tetragonal S4SnTi [I-4], uniaxial strain ε = -1.5% along [001] by LDA -> average strain perpendicular to the loading direction 0.797 %
tetragonal lead hafnate [P4mm], uniaxial strain ε = +1.6% along [001] by GGA-PBEsol -> average strain perpendicular to the loading direction -0.454 %